Calculated properties

| Formula | Symmetry | Functional | Remark | Result |
|---|---|---|---|---|
| Nb2Se5Te3W2 | P3m1 | rSCAN | doubtful: it includes the strain energy of another functional's geometry | energy of formation -0.60 eV/atom |
| Hf2O9Sr3Zr | P4/mmm | MACE-MPA-0 (machine-learned potential) | - | volume 14.4 Å³/atom |